First-principles data

cobalt metal (Co) (Fm-3m), freestanding 1.8-nm-thick (111)-oriented thin film, 9 atomic layers thick, [1-21] transport direction, T = 300 K | DFT-PBEsol (remark: not checked against measurements; a lower magnetic state may have been missed) | ballistic conductance per unit width 29.8 G₀/nm | ballistic conductance per unit cross-sectional area 1.28 ×10¹⁵ S/m² | specific ballistic conductance (G/A) divided by its bulk value 0.766 | σ/σ_bulk in the constant relaxation time approximation with τ = τ_bulk 0.786 | majority-spin ballistic conductance fraction G_maj/(G_maj + G_min) 38 %